N on O's site with added F near the interface of amorphous Al2O3 on amorphous InGaZnO4 (6.5 Å into the amorphous InGaZnO4 from interface 1) was studied in r²SCAN (remark: one site in one model; includes a wider rearrangement of the stack; a lower state of another sort isn't counted; an unsure charge correction; its depth differs with its charge; not checked against measurements), where its binding energy (positive if bound) relative to a free F atom (charge +5 before and after) equals 3.17 eV. Within LDA, CaTiO3 (perovskite, 8 f.u. cell, 3 Nd in place of Ca, 3 Al in place of Ti) (SQS, no configurational averaging, zero stress, space group: P1, pseudocubic axes: a ≤ b ≤ c) (remark: not checked against measurements; the perovskite cell's tilts and polarity may come from its cation order; the cell is polar, so this may be a frozen ferroelectric's response; includes local shifts around the defects) is found to have an ionic polarization from formal charges of 5.2 μC/cm². Be_i in CDO (SiCOH), CH3/Si = 2/3 (Fermi level in the centre of the gap) was studied in PBEsol on r2SCAN geometries (remark: not checked against measurements; the glass is a bond-switching model; no lower charge was tried), where its most stable charge state equals 0.00 e. Within PBEsol ΔSCF on r2SCAN+rVV10 geometries, a Cl atom (bonded to Si, and to Si of the surface) of intact adsorbed Si2Cl6 on bare Si0.5Ge0.5(100), with buckled dimers (p(2×2)) (coverage 0.82 per nm²) (remark: not checked against measurements; one random arrangement of the alloy; at best metastable, as a reacted form is lower) is found to have a core-level Cl 2p3/2 binding-energy shift (relative to Cl bonded to Si in gaseous Si2Cl6) of -1.84 eV. substitutional F at the O site in a-InGaZnO with In:Ga:Zn = 1:2:1 (O site, originally CN = 3 with r(O–Zn) = 1.87, 1.91 Å and r(O–In) = 1.99 Å) was studied in DD-PBE0 (remark: a learned potential made the glass; not checked against measurements; one site in one model), where its Fermi level, counted upwards from the conduction band minimum, at which the ion takes two electrons and parts into a neutral O vacancy and a distant ion (charge +1) equals -0.36 eV. the gas-phase dissociative electron attachment e⁻ + GaCl2(NEtMe) → GaCl(NEtMe) + Cl⁻ was studied in CCSD(T)//ωB97X-D3(BJ) (remark: not checked against measurements), where its thermochemical threshold energy at 0 K equals 0.86 eV. Al on the Y site in cubic O3Y2 (space group Ia-3) (charge +2, spin 1, on the Y site with 6 O at a mean 2.28 Å, about C2 symmetry, nucleus: Y with 6 O at 2.22 to 2.48 Å, 2.34 Å from the atom with the most spin, mean of 2 alike) was studied in HSE (remark: the isotropic part lacks core polarization), where its isotropic ⁸⁹Y hyperfine coupling a equals 2.71 MHz and its axial ⁸⁹Y hyperfine coupling b (A∥ = a + 2b) equals 0.11 MHz. Within HSE, nitrogen vacancy near the interface of silicon (001) with Si3N4 (2.1 Å deep in a-Si3N4, measured from interface 1) (remark: one site in one model; one charge is only metastable; the defect moves or rebonds away from this site; this method missed its lab check) is found to have a transition level above valence band of Si (+1/0) of 1.87 eV and a transition level above valence band of Si (+1/-1) of 1.61 eV. Within r2SCAN-D4/SMD//B3LYP-D4, the aqueous cleavage of the Si-O bond of Si(CH3)(OH)2-OSiH3 (a cluster model of a low-k organosilicate) by HF (1 further explicit water, etchant at 1 mol/L, associative path) (remark: this method missed its lab check) is found to have a Gibbs energy barrier at 25 °C (largest rise from the reactants or any minimum reached first) of 77.7 kJ/mol and a log10 of the Eyring rate per bond in s⁻¹ (25 °C, 1 mol/L of etchant) of -0.8. Within harmonic transition-state theory on rev-vdW-DF2, splitting of SiH2N(CH3)2* into N(CH3)2* + SiH2* on the mixed cobalt/silicon-terminated CoSi2(110) surface (remark: this method missed its lab check on barriers; the saddle has no imaginary mode on a rigid slab; the barrier may be too low, as DFT didn't follow the whole path) is found to have a log10 of the forward rate constant in s⁻¹ (200 °C) of 6.3, a log10 of the forward rate constant in s⁻¹ (300 °C) of 7.6, a log10 of the forward rate constant in s⁻¹ (400 °C) of 8.5 and a log10 of the backward rate constant in s⁻¹ (300 °C, per site at unit coverages) of 4.8. Within rev-vdW-DF2, the elementary step CH3OH* + F* → CH3O* + HF* on Ir(100) is found to have a O-H distance in the transition state (breaking bond) of 2.36 Å, a H-F distance in the transition state (forming bond) of 0.95 Å, a magnitude of the transition state's imaginary frequency (rigid slab) of 191 cm-1 and a net Bader charge on the adsorbate in the transition state of -0.43 e. Re on the In site in Al7InN8 (space group Cm) (ordered alloy, elemental reference states for all atomic chemical potentials) was studied in r2SCAN with HSE06 band edges (remark: not checked against measurements), where its formation energy with Fermi level in mid gap equals 2.21 eV and its most stable charge with Fermi level in mid gap equals 2 e. Ce on the Si site in α-N4Si3 (6c site, 4-fold coordinated by nitrogen, average site–N distance 1.74 Å) was studied in r²SCAN, where its displacement of the Ce atom from the lattice site (charge +2) equals 2.05 Å and its displacement of the Ce atom from the lattice site (charge +1) equals 2.05 Å. The H–Al complex (H(i)–Al(Si)) in α-quartz O2Si (space group P3_221) (μ_tot(q = +1) = 1 μB, μ_tot(q = 0) = 0 μB) was studied in r²SCAN (remark: one charge would lose its carrier to a band; depends on the cell's size; such barriers missed their lab check, and real ones can be far lower), where its classical capture barrier from the configuration-coordinate curves (hole capture at charge 0) equals 0.20 eV. the water-induced splitting of the Si–N linkage of Si(NH2)2(OH)-NHSiH3 (a molecular model of silicon nitride) in aqueous media (associative pathway in pure water, 2 extra explicit H2O) was studied in ωB97M-V/C-PCM//B3LYP-D4 (remark: this method missed its lab check; ωB97M-V's Si-N barriers are far below those from measured etch rates), where its Gibbs energy barrier at 25 °C (largest rise from the reactants or any minimum reached first) equals 70.7 kJ/mol and its log10 of the Eyring rate per bond in s⁻¹ (25 °C, in pure water) equals 0.4. An O atom (bonded to 1 In and 2 Ga; 2.61 Å from the defect) at interstitial H (charge +1; as a hydroxyl; nearest metals Ga at 2.3 Å, In at 2.6 Å, In at 2.6 Å, Ga at 2.7 Å and Ga at 2.7 Å) in a-InGaO (In:Ga = 1:2) was studied in r²SCAN (remark: such values missed their lab check; a learned potential made the glass; the sign means little, as η is near 1), where its quadrupole coupling C_Q of ¹⁷O equals -5.06 MHz and its field-gradient asymmetry η equals 0.97. Within harmonic free energies on r2SCAN+rVV10//rev-vdW-DF2, an adlayer of NH3 on Al/Cu-terminated θ-CuAl2(101) (slab area 1.41 × 10⁻¹⁴ cm² per cell) (remark: not checked against measurements; rough, and ignores reactions) is found to have an equilibrium coverage (200 °C, under 10 Pa of NH3) of 0.0 per nm², an equilibrium coverage (300 °C, under 10 Pa of NH3) of 0.0 per nm² and an equilibrium coverage (400 °C, under 10 Pa of NH3) of 0.0 per nm². Y on Al's site next to interstitial N in wurtzite AlN (space group P63mc) (in its lowest form at each charge) was studied in r²SCAN (remark: not checked against measurements), where its relaxation volume (charge +1, Fermi level at the valence band top) equals 22.7 Å³, its relaxation volume (charge +1, Fermi level at the conduction band bottom) equals 29.5 Å³, its slope of the formation energy with tensile biaxial strain in the (001) plane (charge +1, Fermi level at the valence band top) equals -511 meV/%, its slope of the formation energy with tensile strain under uniaxial stress along [100] (charge +1, Fermi level at the valence band top, minimum over orientations) equals -229 meV/% and its slope of the formation energy with tensile strain under uniaxial stress along [100] (charge +1, Fermi level at the valence band top, maximum over orientations) equals -159 meV/%. Within r2SCAN+rVV10, the reaction Sc(Me2amd)* + H(Me2amd)(g) → Sc(Me2amd)2* + H* (on O) (Me2amd = N,N'-dimethylacetamidinate) at a top Sc atom (originally bonded to 5 O) on bare bixbyite Sc2O3(111) (1.67 nm² cell) (remark: not checked against measurements; a state may be metastable) is found to have a reaction energy of the ligand's uptake of -0.48 eV. Within HSE06 on r2SCAN geometries, a Zn atom (bonded to 4 O at 1.96 to 2.03 Å) in a-InZnO (In:Zn = 1:3) (quenched structure 7, no defects) (remark: such values missed their lab check; a learned potential made the glass) is found to have a quadrupole coupling C_Q of ⁶⁷Zn of -17.9 MHz. Within r2SCAN on HSE06 geometries, the S–Pt complex (S(Si)–Pt(Si)) in Si-I (charge -1, spin 1/2, about Cs symmetry, nucleus: Pt with 4 Si at 2.35 to 2.79 Å and 1 S at 2.40 Å, part of the defect and with the most spin) (remark: transition-metal guests' couplings missed their lab check; this charge is never the stable one; much of the isotropic part may be the PAW potential's error; the orbital term is left out, and may be large; in a test radical the isotropic part was over 25% off the all-electron value) is found to have an isotropic ¹⁹⁵Pt hyperfine coupling a of -370 MHz. Dissolved In in Nb4N3 (space group I4/mmm) (rich limits set by the pure elements or spontaneous vacancies, ignoring other compounds) was studied in optB86b-vdW on r2SCAN geometries (remark: not checked against measurements), where its equilibrium activation energy of diffusion as an interstitial, from its most stable site (Nb-rich) equals 6.68 eV and its equilibrium activation energy of diffusion as an interstitial, from its most stable site (N-rich) equals 8.69 eV. Within CCSD(T)//ωB97X-D3(BJ), the gas-phase dissociative ionization e⁻ + SiMe2(OtBu) → SiMe2 + OtBu⁺ (rearranged) + 2 e⁻ (remark: not checked against measurements) is found to have a thermochemical threshold energy at 0 K of 9.77 eV. Cleavage along the (101) plane of O2Ru (space group P4_2/mnm) (rutile-type, interlayer spacing 0.99 Å at the cleavage plane, O as the top layer of each surface) was studied in RPBE on rescaled r2SCAN geometries (remark: not checked against measurements), where its relaxed work of separation (both faces together, in the 1×1 cell) equals 1.921 J/m². Within r2SCAN+rVV10, the band of the bend of OH bonded to In and Zn (the lower in wavenumber of 2 such; one mode per cell) at the reacting site before the step O-H* + O-SiH2(NHtBu)* → (O)2SiH2* + tBuNH2 (earlier: SiH2(NHtBu)2 binds at O-H and loses NHtBu as tBuNH2) on a-InGaZnO4 (6.9 OH/nm²) (computational cell 1.2 nm² in area) (remark: one small patch, and a learned potential made the glass; less sure, as it couples to atoms that were held) is found to have a share of the named motion in the band of 77 %. Within LC-ωPBE-D3(BJ)/SMD//B3LYP-D4, the aqueous cleavage of the Ge-N bond of GeF3-NHGe(OH)3 (a cluster model of the oxidised surface of a nitride of Ge) by water (3 further explicit waters, in pure water, associative path) (remark: this method missed its lab check) is found to have a Gibbs energy barrier at 25 °C (largest rise from the reactants or any minimum reached first) of 44.4 kJ/mol and a log10 of the Eyring rate per bond in s⁻¹ (25 °C, in pure water) of 5.0. the bimolecular gas-phase abstraction step OH + B(CH3)3 → H2O + B(CH2)(CH3)2 was studied in ωB97M-V//ωB97X-D3(BJ), where its Eckart tunneling factor at the highest transition state (100 °C) equals 1.1, its Eckart tunneling factor at the highest transition state (200 °C) equals 1.1, its Eckart tunneling factor at the highest transition state (300 °C) equals 1 and its Eckart tunneling factor at the highest transition state (400 °C) equals 1. An O atom (bonded to 2 In and 2 Ga at 1.87 to 2.45 Å) in a-InGaO (In:Ga = 3:1) (quenched structure 6, no defects) was studied in r²SCAN (remark: such values missed their lab check; a learned potential made the glass), where its quadrupole coupling C_Q of ¹⁷O equals 2.94 MHz and its field-gradient asymmetry η equals 0.62. atomic Al adsorbed on Al/Ir-terminated IrAl(110) precovered with 7.8 Cl per nm² (slab area 1.02 × 10⁻¹⁴ cm² per cell) was studied in rev-vdW-DF2 (remark: this method missed its lab check on clean surfaces; the surface itself rearranges; the layer rearranges into a higher form than its reference, and a lower one may exist; an adsorbed state may be short-lived), where its formation energy (against Al(s)) equals 0.93 eV and its change in adsorption energy from the clean surface (positive if weaker) equals 1.81 eV. Within HSE06 on r2SCAN geometries, an O atom (bonded to 3 Ga; 3.47 Å from the defect) at interstitial H (charge -1; as H on metal; nearest metals Ga at 1.7 Å, Zn at 1.9 Å, Zn at 2.6 Å, Ga at 3.1 Å and Ga at 3.3 Å) in amorphous InGaZnO_x (In/Ga/Zn molar ratio 1/4/1) (remark: such values missed their lab check; a learned potential made the glass; usually not the lowest form at this charge) is found to have a quadrupole coupling C_Q of ¹⁷O of 6.02 MHz. Within r²SCAN, an O atom (bonded to 1 In and 3 Ga at 1.87 to 2.44 Å) in a-InGaO (In:Ga = 2:1) (quenched structure 7, no defects) (remark: such values missed their lab check; a learned potential made the glass) is found to have a quadrupole coupling C_Q of ¹⁷O of 2.39 MHz and a field-gradient asymmetry η of 0.40. Within HISS, substitutional Zn on an Al site near the amorphous Al2O3/amorphous InGa3Zn2O8 interface (at a depth of 0.2 Å in amorphous Al2O3 from interface 2, 4-fold coordinated by O) (remark: one site in one model; a metastable level in HSE06; involves a charge at which the stack's own anions bond to each other; the same calculation in HSE06 missed its lab check) is found to have a transition level above valence band of amorphous InGa3Zn2O8 (+1/0) of 2.16 eV.